Computed values

formula & case & method & remark & result \\
\hline
amorphous SiO2 with 4.1 OH per nm² & etch step (*O)3Si(OH) + SF4(g) → (*O)3SiF + SF3(OH)(g) (SF4 replacing OH), at a site where one Si atom starts bonded to O at 1.59, O at 1.61, O at 1.64, O at 1.65 Å, 1.45 nm² cell & ωB97M-V//r2SCAN+rVV10 & not checked against measurements; a better way to the gas may need less; one patch of a glass that a learned potential made; one site of one small amorphous model; the surface is metastable, as it has a lower form & reaction energy of the product desorption step 0.22 eV \\
Ge(111) with a single hydrogen atom chemisorbed on each first-layer germanium atom & etch step (*Ge)GeF3 + HF(g) → *GeH + GeF4(g) (HF breaking the last Ge-Ge back bond; once the site has reacted with 2 HF), in-plane cell area of 1.25 nm² & HSE06-D3(BJ)//r2SCAN+rVV10 & not checked against measurements; a better way to the gas may need less; may include the relief of strain in an etched pit; other bonds change too; the product probably lies well above its usual form & energy required to desorb the volatile reaction product 0.34 eV \\